crystal, system, theory, remark, result
clean W(110), "reaction Hf(OtBu)4 → Hf(OtBu)3* + OtBu* (Hf(OtBu)4 = tetrakis(tert-butoxo)hafnium) at a full inhibitor layer of butanethiol (bound by BuSH → C4H9* + S* + ½ H2; 2.7 per nm²), less one molecule per cell,, slab cell with a surface area of 1.48 nm²", rev-vdW-DF2//r2SCAN+rVV10, "not checked against measurements; the inhibitors move aside, over an unknown barrier", reaction energy (from the separated reactants to the adsorbed products) 0.00 eV
acac_ad + NH3_ad → Hacac_ad + NH2_ad on the (10-11) surface of Ru, "Hacac: acetylacetone (enol), acac: acetylacetonate", optB88-vdW//rev-vdW-DF2, not checked against measurements, reaction energy (each species adsorbed separately) 0.37 eV
CF3C(O)O* dissociation to CF3CO* + O* at the (211) surface of rhodium, -, rev-vdW-DF2, not checked against measurements, reaction energy (each species adsorbed separately) 0.24 eV
scission of surface-bound CCC into surface-bound C2 and a carbon adatom on the Al termination of Al3Ti(110), -, rev-vdW-DF2, not checked against measurements, reaction energy (each species adsorbed separately) 1.58 eV
surface reaction NiCl(ads) → Ni(ads) + Cl(ads) on Ni(111), -, RPBE//rev-vdW-DF2, this method puts whole depositions too far uphill, reaction energy (each species adsorbed separately) 0.12 eV
amorphous Si3N4 with surface densities of 4.3 NH2 and 4.3 NH per nm², "reaction [C2H3O2]* + WF6 → F* + [C2H3O2]WF5 at a full inhibitor layer of acetic acid (bound by AcOH + NH2* → C2H3O2* + NH3; 4.3 per nm²), slab cell with a surface area of 1.16 nm²", rev-vdW-DF2//r2SCAN+rVV10, not checked against measurements; its edge-sharing tetrahedra may be unusually reactive; one patch of a glass that a learned potential made; the slab has a lower form, reaction energy (from the separated reactants to the separated products) 0.07 eV
surface reaction SiFN(CH3)2* → SiN(CH3)2* + F* on the Ni-terminated δ-Ni2Si(100) surface (axes b < a < c), -, r2SCAN+rVV10//rev-vdW-DF2, not checked against measurements, reaction energy (each species adsorbed separately) 0.98 eV
dissociation of adsorbed CH into adsorbed C and H atoms on the Al/Ni-terminated NiAl(110) surface, -, RPBE//rev-vdW-DF2, not checked against measurements, reaction energy (each species adsorbed separately) 0.41 eV
hydrogenated amorphous silicon carbonitride (SiCN:H) with 39% H (modelled as Si36N22C28H54), "reaction Si-C + H2O → Si-OH + H-C of one molecule with one Si-C bond, at one 1.85 Å bond picked as typical, with the attacked Si bonded to 1 H, 1 N and 2 C, and the leaving C to 1 H and 3 Si at angles of 106°, 110° and 116° to the bond", r2SCAN+rVV10, this method missed its lab check on reaction energies; the glass is a bond-switching model, "reaction energy (from the free gas and the empty glass, negative if favourable) 0.44 eV"
the reaction Al(CH3CH(CH3)O)(C2H5)* → Al(C2H5)* + CH3CH(CH3)O* on Al-terminated γ-TiAl(110), -, rev-vdW-DF2, this method puts whole depositions too far uphill, reaction energy (each species adsorbed separately) 0.20 eV
N2* dissociation to 2 N* on NH/Mo(110) at a coverage of 7.1 NH/nm², lateral cell area: 1.12 nm², r2SCAN+rVV10//rev-vdW-DF2, not checked against measurements; the layer has a lower arrangement that the search missed; the search may have missed a lower arrangement of the layer, reaction energy (each species adsorbed separately) -2.29 eV
bond scission of adsorbed Ni(PF3)4 that gives Ni(PF3)3* and PF3* on the Si-terminated (111) surface of NiSi2, -, optB88-vdW//rev-vdW-DF2, this method puts whole depositions too far uphill, reaction energy (each species adsorbed separately) -0.10 eV
"loss of one H atom from adsorbed CH3CHCHC to the surface, forming CH2CHCHC* and H*, on Al-terminated CuAl2(001) (θ phase)", -, RPBE//rev-vdW-DF2, not checked against measurements, reaction energy (each species adsorbed separately) 0.29 eV
"a-SiO2 surface, OH coverage 4.1 nm⁻²", "reaction O-H* + SiMe2(NMe2)2 → O-SiMe2(NMe2)* + HNMe2 (first ligand exchange), lateral cell area of 1.45 nm²", RPBE//r2SCAN+rVV10, not checked against measurements; one patch of a glass that a learned potential made; other bonds change too, "reaction energy (from the separated reactants to the separated products) -0.36 eV; reaction energy (from the separated reactants to the adsorbed products, before desorption) 0.09 eV; desorption energy of the gaseous product -0.44 eV"
reaction iPr-dad* → 2 CH3CH(CH3)NCH* on Ni/Si-terminated NiSi(111), "iPr-dad: 1,4-diisopropyl-1,4-diazabutadiene", RPBE//rev-vdW-DF2, not checked against measurements; the surface itself rearranges, reaction energy (each species adsorbed separately) -0.28 eV
amorphous Al2O3 with 7.2×10¹⁴ OH/cm², "reaction MoOF4 → MoOF3* + F* at a full inhibitor layer of bis(dimethylamino)dimethylsilane (bound by SiMe2(NMe2)2 + H* → SiC4H12N* + C2H7N; 1.8 per nm²), slab cell with a surface area of 1.11 nm²", r2SCAN+rVV10, not checked against measurements; one patch of a glass that a learned potential made; the slab has a lower form, reaction energy (from the separated reactants to the adsorbed products) -1.61 eV
otherwise hydrogen-covered 4H-SiC(000-1), "reaction SiH2(g) → SiH2* (addition to dangling bonds; one Si atom bonds to the bare site) at a bare C atom, H* on an C next to the site, 0.98 nm² cell", RPBE//r2SCAN+rVV10, not checked against measurements; a structure isn't fully relaxed, reaction energy (from the separated reactants to the product) -2.70 eV
dissociation of adsorbed SiBr2Cl into SiBrCl* and Br* on Si-terminated t-WSi2(112) (tetragonal), -, optB88-vdW//rev-vdW-DF2, not checked against measurements, reaction energy (each species adsorbed separately) -0.39 eV
Cu2O(100) with 5.6 bridging OH per nm² (a model of copper's native oxide), "reaction RuCpEt(CO)2 → Ru(C5H5)(CO)2* + Et* (RuCpEt(CO)2 = dicarbonyl(cyclopentadienyl)(ethyl)ruthenium), 1.43 nm² cell", rev-vdW-DF2//r2SCAN+rVV10, not checked against measurements; the path runs on past a lower product, reaction energy (from the separated reactants to the adsorbed products) 0.63 eV
the reaction H2O* + O* → 2 OH* on Pt(111), -, r2SCAN+rVV10//rev-vdW-DF2, not checked against measurements, reaction energy (each species adsorbed separately) 0.60 eV
hydroxylated rutile SnO2(110) with 4.7 terminal OH and 4.7 μ-OH per nm², "reaction O-H* + Sn(NMe2)4 → O-Sn(NMe2)3* + HNMe2 (first ligand exchange), lateral cell area of 1.29 nm²", RPBE//r2SCAN+rVV10, "not checked against measurements; charge probably enters the slab's conduction band, so it's sensitive to the k-mesh and method; sensitive to the slab's thickness", "reaction energy (from the separated reactants to the separated products, at the best site found) 0.36 eV"
clean Cu(111), "reaction [CH3O3S]* + Ru(tmm)(CO)3 → [CH3O3S]Ru(tmm)(CO)2* + CO (Ru(tmm)(CO)3 = tricarbonyl(trimethylenemethane)ruthenium) at a full inhibitor layer of methanesulfonic acid (bound by MeSO3H → CH3SO3* + ½ H2; 5.4 per nm²), slab cell with a surface area of 1.48 nm²", r2SCAN+rVV10, not checked against measurements; the reference layer relaxed to a lower form, reaction energy (from the separated reactants to the adsorbed products) 0.95 eV; reaction energy (from the separated reactants to the separated products) 1.12 eV
"cleavage of chlorine from surface-bound SiCl2CH3, with SiClCH3 and Cl both staying adsorbed, on NbSi2(10-12) terminated by silicon", -, r2SCAN+rVV10//rev-vdW-DF2, not checked against measurements, reaction energy (each species adsorbed separately) -0.46 eV
Si(100)-(2×1):H with one H per dimer atom, "reaction pyridine → C5H5N* (in which the surface's Si-Si bond parts), slab cell with a surface area of 1.18 nm²", HSE06-D3(BJ)//r2SCAN+rVV10, not checked against measurements, reaction energy (from the separated reactants to the adsorbed products) -0.20 eV
reaction Ti(N(CH3)2)2Cl2* + H* → Ti(N(CH3)2)Cl2* + HN(CH3)2* on N/Ti-terminated TiN(100), -, optB88-vdW//rev-vdW-DF2, this method puts whole depositions too far uphill, reaction energy (each species adsorbed separately) 0.57 eV
CH3* + O* → CH2* + OH* on Ir(211), -, rev-vdW-DF2, not checked against measurements, reaction energy (each species adsorbed separately) -0.15 eV
otherwise clean germanium (001)-(2×1) surface, "reaction H* + H* → H2(g) (recombinative desorption) at the two atoms of one dimer (Ge-H and Si-H), lateral cell area of 2.56 nm²", HSE06-D3(BJ)//r2SCAN+rVV10, not checked against measurements; other bonds change too; the surface rearranged as it relaxed, "reaction energy (to the separated products) 1.53 eV; reaction energy (to the adsorbed products, before desorption) 1.44 eV; desorption energy of the gaseous product 0.09 eV"
CH3CCH* → CH2CCH* + H* on Ru/Si-terminated RuSi(110) with the CsCl structure, -, rev-vdW-DF2, not checked against measurements, reaction energy (each species adsorbed separately) 0.42 eV
surface reaction MoF5* + SiCl3* ⟶ MoF4* + SiCl3F* on the Si-terminated tetragonal MoSi2(112) slab, -, r2SCAN+rVV10//rev-vdW-DF2, this method puts whole depositions too far uphill, reaction energy (each species adsorbed separately) 0.32 eV
dissociation of adsorbed NO into adsorbed N and O on Si-terminated TaSi2(10-12), -, RPBE//rev-vdW-DF2, not checked against measurements; the surface itself rearranges, reaction energy (each species adsorbed separately) -3.14 eV
H transfer from adsorbed SiHF to the Si/Ti-terminated C54-TiSi2(131) surface (unit cell with a < b < c) to give SiF* and H*, -, RPBE//rev-vdW-DF2, not checked against measurements, reaction energy (each species adsorbed separately) 0.18 eV
"cleavage of hydrogen from surface-bound CHNH, with HCN and H both staying adsorbed, on CoSi2(111) terminated by silicon", -, RPBE//rev-vdW-DF2, not checked against measurements, reaction energy (each species adsorbed separately) 0.24 eV